When Nb2Ta (space group I4/mmm) is calculated with r2SCAN, the calculated electronic band gap is 0.0 eV.

When Ga2Se2S (space group Cc) is calculated with HSE06, the calculated electronic band gap is 2.0 eV.

When CsNaMg2Sb2 (space group P4mm) is calculated with HSE06, the calculated electronic band gap is 1.4 eV.

We ran HSE06 on Rb2CeTeO6 (space group Fm-3m) and found that its calculated electronic band gap is 3.1 eV.

We ran HSE06 on C16H15N (space group P21) and found that its calculated electronic band gap is 3.4 eV.

When SrCa6O17P4 (space group R-3m) is calculated with HSE06, the calculated electronic band gap is 6.0 eV.

When Ta7P16O56 (space group P-1) is calculated with r2SCAN, the calculated electronic band gap is 0.0 eV.

When InK2CsCl6 (space group R3) is calculated with HSE06, the calculated electronic band gap is 5.3 eV.

We ran HSE06 on SrBaAsCl (space group R3m) and found that its calculated electronic band gap is 1.9 eV.

We ran HSE06 on C14H12O2 (space group P-1) and found that its calculated electronic band gap is 3.6 eV.

When InYNa2O4 (space group P2/m) is calculated with HSE06, the calculated electronic band gap is 4.1 eV.

We ran HSE06 on Tl3Tb2HoSe6 (space group C2/m) (remark: 4f levels left out) and found that its calculated electronic band gap is 1.7 eV.